crystal, symmetry, case, method, result
TaNb2Ru3GeSi2, Amm2, -, AM05, N(E) within ~0.4 eV of EF 0.692 states/eV per atom
In4AgSbSe8, R3m, -, vdW-DF2, N(E) within ~0.4 eV of EF 0.174 states/eV per atom
Mg2VO4, Fd-3m, "Si substituting for Mg, 1 in 8", DFT-PBEsol, N(E) within ~0.4 eV of EF 0.348 states/eV per atom; spin polarisation near the Fermi level 99.99 %; net magnetic moment of the simulation cell (spin only) 6 μ_B; maximum local spin moment 1.288 μ_B
AlCu4Hf, F-43m, "neutral Cu-on-Hf antisite, periodic cell with 48 atoms", DFT-HSE06, N(E) within ~0.4 eV of EF 0.278 states/eV per atom
Al11PdLa, C2/m, "substitutional Ni impurity at the Pd site, 1 in every 4 substituted", DFT-PBEsol, N(E) within ~0.4 eV of EF 0.443 states/eV per atom
Ni4YSb2, P42/mnm, "neutral Sb-on-Y antisite, periodic cell with 28 atoms", TM, N(E) within ~0.4 eV of EF 0.801 states/eV per atom
Ba4Cu4P2SbAs, Imm2, -, OFR2, N(E) within ~0.4 eV of EF 0.231 states/eV per atom
Zn5Cu4Ta, P4/mmm, "neutral Cu-on-Zn antisite (site 1 of 3), periodic cell with 40 atoms", r2SCAN+SOC, N(E) within ~0.4 eV of EF 0.287 states/eV per atom